rev-vdW-DF2 run on reaction 1.321 MoSi2(s) + MoF5(g) → 0.4643 Mo5Si3(s) + 5/4 SiF4(g) (remark: this method missed its lab check, putting depositions too far uphill) finished: electronic reaction energy = -5.12 eV, reaction free energy with each gas at 1 bar (200 °C) = -5.05 eV, reaction free energy with each gas at 1 bar (300 °C) = -5.04 eV, reaction free energy with each gas at 1 bar (400 °C) = -5.03 eV
r2SCAN run on amorphous In-Ga-Zn oxide (In:Ga:Zn = 1:1:4), Zn atom (neighbours O at 1.97, 2.04 and 2.06 Å; nearest metal Zn at 2.74 Å; 1.7 Å from the defect) with the most spin in its sphere at an O vacancy (charge +1; the missing O was bonded to 1 In and 3 Zn; nearest metals Zn at 1.7 Å, Zn at 1.7 Å, Zn at 1.9 Å, In at 2.4 Å and Ga at 3.6 Å) (remark: a learned potential made the glass; this form is never the stable one in HSE06) finished: net s spin on the atom (in its PAW sphere) = 0.064 electrons, net p spin on the atom (in its PAW sphere) = 0.042 electrons, net d spin on the atom (in its PAW sphere) = -0.001 electrons
r2SCAN + defect scattering theory run on Ru2Al3 (space group I4/mmm), interstitial O (remark: not checked against measurements) finished: residual resistivity in the dilute limit (averaged over directions) = 24.0 μΩ cm per at.%, residual resistivity in the dilute limit (along a) = 12.3 μΩ cm per at.%, residual resistivity in the dilute limit (along c) = 47.6 μΩ cm per at.%
transition-state theory on rev-vdW-DF2//r2SCAN+rVV10 run on clean Ru(0001) surface, reaction [C6H17N2Si]* + HfI4 → I* + [C6H17N2Si]HfI3* at a full inhibitor layer of bis(dimethylamino)dimethylsilane (bound by SiMe2(NMe2)2 → SiC6H17N2* + ½ H2; 1.9 per nm²), in-plane cell area 1.57 nm², pressure of the gas 10 Pa (remark: not checked against measurements; a higher saddle may lie on the way; an unconfirmed saddle; with estimated vibrations) finished: log10 of the rate constant of the reaction from the adsorbed state in s⁻¹ (250 °C) = 6.7
r2SCAN on r2SCAN+rVV10 geometries run on silanol-terminated α-quartz SiO2(0001) slab (geminal SiOH: 9.7 nm⁻²) finished: electronic dielectric constant (in the middle of a thin slab, along its normal) = 2.4
HSE06 run on O vacancy close to the GaN(0001)/Al2O3 interface, amorphous Al2O3 on GaN(0001) (Ga face), interface no. 1, 2.7 Å from the interface into the Al2O3, site with 3 Al nearest neighbours (remark: one site in one model; includes a wider rearrangement of the stack; a nearby site is lower; a lower state of another sort isn't counted; the carrier is trapped on other atoms nearby; not converged with the cell's size; a lower structure may be missing; this method missed its lab check) finished: effective correlation energy U (charge +1) = -1.14 eV
HSE06 ΔSCF run on amorphous Al2O3 on an amorphous InGaZn4O7 substrate, O atom (bonded to 2 Al at 1.80 to 1.88 Å and 1 Zn at 1.90 Å; 2.8 Å from the defect's centre; 0.1 Å into the amorphous InGaZn4O7 from the interface) at C on O's site with added H (charge +4; spin moment 1 μB; 1.6 Å into the amorphous InGaZn4O7 from the interface) in a stack (remark: atoms' shifts narrowly missed their lab check; one small model of the interface; the mean of any spin-split line; includes a wider rearrangement of the stack; a lower structure may be missing) finished: core-level O 1s binding-energy shift (relative to the mean line inside the amorphous InGaZn4O7 without the defect) = 0.89 eV
rev-vdW-DF2 run on Al_4 on bare Ge(100)-p(2×2) with tilted (buckled) dimers, most stable configuration found, no reaction with the surface (remark: the same calculation in r2SCAN+rVV10 missed its lab check; may include a change of the surface itself) finished: energy to detach one atom as an isolated adatom = 0.33 eV
r2SCAN+rVV10 run on a free-standing (100) film of 6 cation layers cut from brookite (Pbca) TiO2, indexed on a 9.2 × 5.4 × 5.1 Å cell, with 4 H2O taken up on each face per 28 Å² cell (remark: not checked against measurements; some molecules are loosely bound and turn easily; sensitive to the arrangement of H; the k-mesh can miss a band edge) finished: ionisation energy (mean of both faces) = 6.71 eV, electron affinity (mean of both faces) = 4.00 eV, calculated band gap (counting any surface states) = 2.7 eV
r2SCAN on HSE06 geometries run on beta-trisilicon tetranitride, B-on-Si substitution (B(Si)), charge 0, spin 1/2, about Cs symmetry, nucleus: N with 1 B at 1.74 Å and 2 Si at 1.81 Å, with the most spin (remark: in a test radical the isotropic part was over 25% off the all-electron value) finished: isotropic ¹⁴N hyperfine coupling a = 49.1 MHz, axial ¹⁴N hyperfine coupling b (A∥ = a + 2b) = 34.2 MHz
rev-vdW-DF2 on r2SCAN+rVV10 geometries run on low-k organosilicate glass (SiCOH) with a 1:1 CH3:Si ratio (Si22C22O33H66 supercell), reaction Si-O + HCl → Si-Cl + H-O of one molecule with one Si-O bond, for one representative 1.61 Å Si–O bond, attacked Si coordinated by 3 O and 1 C, leaving O by 2 Si, Si–O–Si angle 149° (remark: barely checked against measurements; the glass is a bond-switching model; probably about 0.2 eV too low, to judge by coupled cluster on molecules) finished: transition-state energy (relative to the free gas and the empty glass) = 1.22 eV, activation barrier (from the molecule's lowest state beside the bond) = 1.72 eV
PBEsol run on otherwise H-passivated (110) surface of Si, band of the bend of SiH bonded to three Si (4 modes per cell) at the reacting site after the step SiH3CH3(g) → SiH2CH3* + H* (at two bonded surface atoms (bare Si and bare Si)), in-plane cell area of 1.3 nm² (remark: not checked against measurements; the product may have lower forms) finished: infrared intensity (per cell, field normal to the surface) = 2.7 km/mol
r2SCAN run on InGaZnO4 (amorphous, quench rate = 270 K/ps), In atom (bonded to 6 O at 2.13 to 2.34 Å), undefected host, quenched structure no. 1 (remark: such values missed their lab check, which had only other elements; a learned potential made the glass; the sign means little, as η is near 1) finished: quadrupole coupling C_Q of ¹¹⁵In = -73 MHz, field-gradient asymmetry η = 0.99
HSE06-D3(BJ)//r2SCAN+rVV10 run on ZrO2 (bulk) (space group P21/c), etch reaction ZrO2(s) + 4 Hacac(g) → Zr(acac)4(g) + 2 H2O(g) (remark: only r2SCAN+rVV10 has a lab check's verdict) finished: overall reaction energy per atom removed = 0.34 eV
HSE06 run on two H at a single O vacancy site in amorphous In Ga oxide with In and Ga in the atomic ratio 1:2, site mean (remark: a learned potential made the glass; not checked against measurements) finished: lowest single-hop barrier (charge 0, H moves among the metals) = 0.91 eV
harmonic transition-state theory on optB88-vdW//rev-vdW-DF2 run on AlCl3* dissociation to AlCl2* + Cl* on the (110) face of the γ phase of TiAl, Al-terminated (remark: the same calculation in rev-vdW-DF2 missed its lab check on barriers) finished: log10 of the forward rate constant in s⁻¹ (200 °C) = 10.3, log10 of the forward rate constant in s⁻¹ (300 °C) = 10.8, log10 of the forward rate constant in s⁻¹ (400 °C) = 11.1, log10 of the backward rate constant in s⁻¹ (300 °C, per site at unit coverages) = 11.7, log10 of the reaction probability per collision from the gas (300 °C) = 0.0
r2SCAN run on an O vacancy near the interface of Hf0.5Zr0.5O2/SiO2 on Si(001), 1.8 Å into the amorphous Hf0.5Zr0.5O2 from interface 3, the second interface of SiO2 with Hf0.5Zr0.5O2, at a site bonded to 1 Hf + 1 Si (remark: one site in one model; not converged with the cell's size; a lower structure may be missing; the same calculation in HSE06 missed its lab check) finished: effective correlation energy U (charge +1) = -2.45 eV
r2SCAN+rVV10//rev-vdW-DF2 run on conversion of adsorbed Al(C2H5)2 and adsorbed RhCl3 into adsorbed Al(C2H5)2Cl and adsorbed RhCl2 on Al/Rh-terminated RhAl(110) (remark: the same calculation in rev-vdW-DF2 missed its lab check; no saddle, as the path falls straight to the products) finished: energy of the proposed path's top above the separately adsorbed reactants = 0.01 eV
r2SCAN+rVV10//rev-vdW-DF2 run on atomic O adsorbed on Mo(110) precovered with 6.2 Br per nm², 1.12 nm² cell (remark: the same calculation in rev-vdW-DF2 missed its lab check on clean surfaces) finished: formation energy (against H2O(g) and H2(g)) = -1.64 eV, change in adsorption energy from the clean surface (positive if weaker) = 0.27 eV
rev-vdW-DF2 on r2SCAN+rVV10 geometries run on single Ti atom on freestanding graphene with a V3 defect (remark: the same calculation in r2SCAN+rVV10 missed its lab check) finished: binding energy (at its deepest site, against the free atom, positive if bound) = 8.30 eV, energy relative to an adatom on the pristine sheet (at its deepest site) = -6.54 eV
r2SCAN on r2SCAN+rVV10 geometries run on Pbcn ZrO2 (101) slab in vacuum (8 cation layers), 2 adsorbed H2O per face per 41 Å² surface unit cell, indices based on a 5.0 × 5.6 × 5.2 Å unit cell (remark: the same calculation in r2SCAN+rVV10 missed its lab check; the Pbcn crystal isn't quite a minimum; it may have no barrier to the lower form; rough, as the bare film leaves this phase; only metastable) finished: energy change from the bare film (per H2O taken up, negative if favorable) = -1.148 eV
PBEsol on rescaled r2SCAN geometries run on hexagonal Ti2AlN (space group P63/mmc), H trapped at a vacancy of Ti, H adjacent to 1 Al and 2 Ti, including the cost of creating the Ti vacancy, relative to gas-phase H2 and pure titanium (remark: not checked against measurements) finished: solution energy (without zero-point energy) = 3.37 eV, solution energy (with zero-point energy from r2SCAN) = 3.47 eV
HSE06 on r2SCAN+rVV10 geometries run on wurtzite AlN with Zn on 8.33% of the cation sites and Ti on 8.33% of the cation sites, (0001) film at -1% biaxial strain, one quasi-random Al40Zn4Ti4N48 cell (remark: this method missed its lab check) finished: calculated band gap (counting any defect levels) = 3.0 eV
RPBE run on Pt impurity at the coincidence interface of (111)-oriented Cu and (0001)-oriented Ru, 0.72 nm² of interface per solute atom, supercell with 13:12 surface cells, rotation angle 16.1°, in-plane strains in Ru of -2.7% and -2.7% (remark: the same calculation in r2SCAN missed its lab check; an idealized interface, with no sites tried inside the Ru; the conductor would break within itself first) finished: Rice-Wang change in the work of separation per solute atom (negative if embrittling) (solute on the Ru fracture surface) = 0.83 eV
scalar-relativistic CCSD(T) run on neutral Si atom interacting with a neutral Ga atom in vacuum, b = 0 trajectory on the lowest electronic state found, as a function of relative translational energy (remark: not checked against measurements) finished: distance of closest approach (at 1 eV) = 1.767 Å, distance of closest approach (at 3 eV) = 1.653 Å, distance of closest approach (at 10 eV) = 1.442 Å, distance of closest approach (at 30 eV) = 1.187 Å, distance of closest approach (at 100 eV) = 0.903 Å, distance of closest approach (at 1000 eV) = 0.4728 Å
PBE0-D3(BJ)//ωB97X-D3(BJ) run on the gas-phase dissociation TeBr2 → TeBr + Br (remark: not checked against measurements) finished: bond dissociation energy at 0 K = 2.10 eV
optB88-vdW//rev-vdW-DF2 run on RuO4 adsorbed on the Al-terminated RuAl(100) surface pre-covered by 22.3 Ru nm⁻², in-plane cell area 1.07 nm² (remark: the same calculation in rev-vdW-DF2 missed its lab check on clean surfaces; the program warned about an electronic state; it may split as it lands; the layer is metastable) finished: adsorption energy (negative if bound) = -8.40 eV
PBEsol on HSE06 geometries run on zinc-blende gallium monophosphide (space group F-43m), missing P atom (v(P)), charge -2, spin 1/2, about C2 symmetry, nucleus: P with 4 Ga at 2.36 to 2.58 Å, 4.01 Å from the atom with the most spin, mean of 2 alike (remark: this charge is never the stable one) finished: net spin on the atom (in its Voronoi cell) = 0.017 electrons
ωB97X-D3(BJ) run on the transition state of the gas-phase oxidative addition Pt(CH3)2(CO) + Si2H6 → Pt(SiH3)2(CH3)2(CO), singlet path finished: Si-Si distance (breaking bond) = 2.40 Å, Si-Si Mayer bond order (breaking bond) = 0.84, Pt-Si distance (shorter forming bond) = 2.54 Å, Pt-Si Mayer bond order (shorter forming bond) = 0.27, Pt-Si distance (longer forming bond) = 2.61 Å, Pt-Si Mayer bond order (longer forming bond) = 0.36
G0W0@r2SCAN + r2SCAN relaxation energies run on hexagonal lanthanum(III) oxide, Pd interstitial defect (Pd(i)) (remark: a lower state may be missing; less sure for a partly filled d or f shell; r2SCAN misplaces the host's 4f levels; an unsure finite-size correction; a charge may not be stable; the host's gap may be too narrow; not converged with the cell's size; not checked against measurements) finished: transition level above valence band (+4/+3) = 1.07 eV
PW6B95-D3(BJ)//ωB97X-D3(BJ) run on gas-phase proton-transfer reaction WCl5 + HI → WCl4I + HCl (remark: the same calculation in ωB97M-V missed its lab check on activation energies; strong spin-orbit coupling is left out) finished: activation enthalpy at 298 K (from separated reactants, doublet path) = 8.8 kJ/mol
RPBE//rev-vdW-DF2 run on reaction (Cp)* → cyclo[CCHCHCHCH]* + H* on Al-terminated θ-CuAl2(001) (remark: a much lower path may exist) finished: activation barrier from the adsorbed reactant = 1.53 eV